Simulation summary

When MgCd₃S₂Se₂ (Cmm2) is calculated with r2SCAN, the electron effective mass is 0.17 m₀.